Simulation summary

formula  space group  case  theory  remark  result
thermal ALD of CoAl on Al/Co-terminated CoAl(110) from Co(iPr-amd)2, then AlCl3, then H2  -  doses: 10 Pa for 2 s then 100 Pa for 10 s then 100 Pa for 10 s, with 5 s purges, iPr-amd: N,N'-diisopropylacetamidinate  a mean-field microkinetic model on rev-vdW-DF2 (worse than guessing on published processes)  this model missed its lab check; the precursor already loosens a ligand as it lands; the model has no sink for the precursor's carbon, so any that stays limits growth; no growth of CoAl, with solid AlN favoured; that may be false, as this functional puts deposition too far uphill  net Co growth per cycle (200 °C) 0.014 atoms/nm²
bixbyite In2O3  Ia-3  Mo–N defect pair (MoIn–NO), charge +2, C1 symmetry, local vibrational mode: the 3rd highest of 4 found about its light atoms, mostly of atoms other than the defect's N, in a phonon gap  PBEsol at r2SCAN's lattice  its lab check passed, but had no case like this  harmonic wavenumber 275 cm-1
bare rutile GeO2(110)  -  ordered monolayer of the thiol C6H6S (R-SH → RS* + H*, R = phenyl, H* on a surface anion), 3.74 molecules per nm², 2 per cell  rev-vdW-DF2  this kind of calculation missed its lab check; sensitive to the slab's thickness  monolayer thickness (from the uncoated surface's top atom to the molecules', not counting H) 4.6 Å
bare Al(111)  -  O atom (in O3Ru; bonded to Ru) of reacted RuO4 (split into O3Ru (on Al) and O (on Al)), coverage 0.91 per nm²  RPBE ΔSCF on r2SCAN+rVV10 geometries  not checked against measurements; other products may be lower  core-level O 1s binding-energy shift (relative to O bonded to Ru in gaseous RuO4, after adding the adsorbate-free surface's work function) -5.70 eV
hexagonal La2O3  P-3m1  Hf on La's site next to N on O's site, charge +1, spin 1/2, on the O site with 6 La at a mean 2.73 Å, about C1 symmetry, nucleus: O with 1 Hf at 2.12 Å and 3 La at 2.47 to 2.58 Å, 2.63 Å from the atom with the most spin  PBEsol on HSE06 geometries  this charge is never the stable one  isotropic ¹⁷O hyperfine coupling a -18.2 MHz; axial ¹⁷O hyperfine coupling b (A∥ = a + 2b) -16.9 MHz; quadrupole coupling eQVzz/h of ¹⁷O -1.56 MHz; net spin on the atom (in its Voronoi cell) 0.110 electrons
Ru  P6_3/mmc  ordered alloy formed by replacing 1 out of every 16 Ru atoms with Os, neutral Ru15Os cell of symmetry P-6m2, in tension along [0001], other stresses relaxed  DFT (r2SCAN)  -  transverse strain (along [2-1-10], at 10.4% tensile strain) -1.7 %; transverse strain (along [2-1-10], at 10.9% tensile strain) -1.8 %; transverse strain (along [2-1-10], at 12.5% tensile strain) -2.1 %; transverse strain (along [2-1-10], at 15% tensile strain) -2.6 %
baddeleyite-type HfO2  -  Hg replacing Hf (HgHf), charge -1, spin 1/2, about C1 symmetry, nucleus: Hf with 7 O at 2.05 to 2.26 Å, 2.08 Å from the atom with the most spin  PBEsol on HSE06 geometries  -  net spin on the atom (in its Voronoi cell) -0.001 electrons
rearranged OH-terminated amorphous Ta2O5 after adsorption of 1.6 HCl/nm²  -  1.27 nm² cell  HSE06//r2SCAN+rVV10  one patch of a glass that a learned potential made; the starting surface has a lower form  shift of the vacuum level from the unmodified surface (against the potential deep in the slab) 0.80 eV
pristine Mo(110)  -  O atom (in C11H10Co2O5; bonded to C, and to 3 Mo of the surface) of the adsorbed product of the step CCTBA → CO* + C11H10Co2O5* (CCTBA dissociates at its Co-C bond), coverage 0.89 per nm²  r2SCAN ΔSCF on r2SCAN+rVV10 geometries  not checked against measurements; the product may have lower forms  core-level O 1s binding-energy shift (relative to O bonded to C in gaseous CCTBA, after adding the adsorbate-free surface's work function) -2.99 eV; initial-state part of the O 1s shift (relative to O bonded to C in gaseous CCTBA, after adding the adsorbate-free surface's work function) 0.18 eV; final-state (screening) part of the O 1s shift (relative to O bonded to C in gaseous CCTBA, after adding the adsorbate-free surface's work function) -3.17 eV
periclase (MgO)  -  Ga–H defect pair (Ga_Mg–H_i), charge 0, C3v symmetry, atom: the defect's H, with 1 Ga and 3 Mg as neighbours  DFT (r2SCAN)  -  single-atom (Einstein) wavenumber (stiffest axis, with all other atoms held) 2307 cm-1; single-atom (Einstein) wavenumber (middle axis, with all other atoms held) 1109 cm-1; single-atom (Einstein) wavenumber (softest axis, with all other atoms held) 1104 cm-1
gas-phase abstraction reaction of Ga(C2H5)3 with CF3 to give Ga(CH3CH)(C2H5)2 and CHF3  -  -  transition-state theory with Eckart tunneling on r2SCAN-D4//ωB97X-D3(BJ)  -  log10 of the rate constant in cm³ molecule⁻¹ s⁻¹ (100 °C, high-pressure limit) -14.6; log10 of the rate constant in cm³ molecule⁻¹ s⁻¹ (200 °C, high-pressure limit) -14.5; log10 of the rate constant in cm³ molecule⁻¹ s⁻¹ (300 °C, high-pressure limit) -14.4; log10 of the rate constant in cm³ molecule⁻¹ s⁻¹ (400 °C, high-pressure limit) -14.2
interstitial H near the interface of amorphous Al2O3 on bixbyite In2O3(001)  -  2.6 Å into the bixbyite In2O3 from interface 2, bonded to 1 O at charge +1, bonded to 1 Al + 1 In at charge -1  HISS  one site in one model; not converged with the cell's size; its depth differs with its charge; the same calculation in HSE06 missed its lab check  effective correlation energy U (charge 0) -4.15 eV
missing sulfur atom with 2 added hydrogen atoms near the monolayer-MoS2/amorphous-SiO2 interface  -  1.5 Å into the monolayer MoS2 from interface 1  TASK  one site in one model; shallow levels aren't counted  stable charge with the Fermi level at the VBM of monolayer MoS2 2 e; stable charge with the Fermi level at the CBM of monolayer MoS2 -1 e
aqueous [Sn(C2H8N2)(C2H9N2)(OH)]²⁺  -  seesaw, singlet, ligand bound by 3 amine N, protonated at amine N; ligand, in any protonation state: ethylenediamine  B3LYP-D4/C-PCM with 12 explicit outer waters  -  mean bond length from Sn to the ligand's amine N 2.455 Å; mean bond length from Sn to hydroxide 2.122 Å; number of hydrogen bonds donated to the outer waters 5; number of hydrogen bonds accepted from the outer waters 1
clean NiAl(110) surface  -  ordered monolayer of the amine C6H7N (R-NH2 → RNH2*, R = phenyl)  r2SCAN+rVV10 on rev-vdW-DF2 geometries  this kind of calculation missed its lab check  packing density with the lowest energy per molecule (out of 3.46 and 4.33) 3.46 molecules/nm²
amorphous ZnSnO3  -  reaction Sn-O + NH3 → Sn-NH2 + H-O of one molecule with one Sn-O bond, at one 2.06 Å bond picked as typical, with the attacked Sn bonded to 6 O, and the leaving O to 2 Zn and 2 Sn at angles of 91°, 98° and 104° to the bond  transition-state theory on r2SCAN+rVV10  not checked against measurements; a learned potential made the glass; other bonds change too; the search is unsure in glasses with a metal; rough, as the saddle's unstable mode wasn't resolved; the attacked bond doesn't fully break; includes a lasting rearrangement of the glass; no tunnelling or back reaction  log10 of the rate per bond in s⁻¹ (in equilibrium with the gas at 1 bar, 400 °C) -11.6; log10 of the rate per bond in s⁻¹ (in equilibrium with the gas at 1 bar, 900 °C) -4.8
zinc-blende InP  F-43m  N–vacancy defect pair (NP–VP), in its lowest form at each charge  DD-r2SCAN  -  transition level above valence band (+3/+1) 0.21 eV; pressure coefficient of the transition level's height above the valence band (+3/+1) -109 meV/GPa; pressure coefficient of the transition level's depth below the conduction band (+3/+1) 197 meV/GPa
aqueous conversion of [Pb(HPO4)(H2O)4] (roughly square pyramidal, singlet, ligand bound by 1 phosphoryl O, protonated at phosphoryl O) to [Pb(HPO4)(H2O)2] (trigonal pyramidal, singlet, ligand bound by 1 phosphoryl O, protonated at phosphoryl O)  -  balanced by liquid water; ligand, in any protonation state: phosphate  LC-ωPBE-D3(BJ)/SMD//B3LYP-D4 with no outer waters  not checked against measurements  standard Gibbs energy change at 25 °C -24.5 kJ/mol
clean Ge(001)-(2×1) apart from the reaction site  -  reaction F* + H* → HF(g) (recombinative desorption) at neighbouring atoms of two dimers in one row (Ge-F and Sn-H), 2.56 nm² cell  rev-vdW-DF2//r2SCAN+rVV10  not checked against measurements  reaction energy (to the separated products) 0.72 eV; reaction energy (to the adsorbed products, before desorption) 0.52 eV; desorption energy of the gaseous product 0.20 eV
cubic AlSb  F-43m  Zn interstitial (Zn_i), neutral  PBEsol (partly with r2SCAN force constants) + T-matrix and Boltzmann transport  the same calculation in r2SCAN missed its lab check  threshold defect concentration (lowering the lattice thermal conductivity at 300 K by 10%) 6.7e+18 cm⁻³; threshold defect concentration (lowering the lattice thermal conductivity at 300 K by 50%) 1.1e+20 cm⁻³
rhombohedral BaTiO3  -  Rh replacing Ba (RhBa)  DFT (r2SCAN)  -  Bader charge of the Rh atom (defect charge +2) 1.55 e; Bader charge of the Rh atom (defect charge +1) 1.29 e; Bader charge of the Rh atom (defect charge 0) 0.95 e; Bader charge of the Rh atom (defect charge -1) 0.61 e
tungstenite (WS2)  P6_3/mmc  N–vacancy defect pair (NS–VS), 2H polytype, at the measured lattice, charge +1, C3v symmetry  hybrid DFT (HSE06)  -  mean distance from N to 3 W neighbours (for the defect's N) 1.933 Å
gas-phase reaction MoO2(acac)2 + C6H5OH → MoO(OC6H5)(acac)2(OH)  -  second reactant: a molecular model of a phenolic hydroxyl; surface modeled: an oxidised carbon mask, or a resist; acac: acetylacetonate  PW6B95-D3(BJ)//ωB97X-D3(BJ)  not checked against measurements  activation enthalpy at 298 K (from separated reactants, singlet path) 88.5 kJ/mol
Ge dangling bond (backed by three O) with added Cl near the interface of nitrided GeO2 on Ge(001)  -  5.1 Å into the amorphous GeO2 from interface 1  hybrid DFT (HSE06)  one site in one model; the site was built around H, so may be tight; a lower structure may be missing; not checked against measurements  binding energy (positive if bound) relative to a free Cl atom (charge 0 before and after) 3.67 eV; binding energy (positive if bound) relative to a free Cl atom (Fermi level at the CBM of Ge) 3.42 eV